Crystal, Case, Theory, Remark, log10 of the reverse reaction rate per site in s⁻¹ at unit coverages and 300 °C
the reaction CHOH* → HCO* + H* on Al/Cu-terminated θ-CuAl2(101), -, harmonic transition-state theory on RPBE//rev-vdW-DF2, the surface itself rearranges, 3.7
"loss of one O atom from adsorbed CO2 to the Ru(10-15) surface, leaving CO* and O*, at an oxygen precoverage of 8.9 atoms per nm²", supercell area of 1.35 nm², harmonic transition-state theory on optB88-vdW//rev-vdW-DF2, "the same calculation in rev-vdW-DF2 missed its lab check on clean surfaces' barriers; the layer rearranges into a higher form than its reference, and a lower one may exist; the barrier may be too high, as the path starts above the reactants' lowest state; the search may have missed a lower arrangement of the layer", 5.2
CH3CH2I* → CH2CH2I* + H* on Mo(110) already carrying 8.9 × 10¹⁴ Cl adatoms/cm², supercell area of 1.12 nm², harmonic transition-state theory on RPBE//rev-vdW-DF2, "the layer rearranges into a higher form than its reference, and a lower one may exist; the barrier may be too high, as the path starts above the reactants' lowest state", 11.0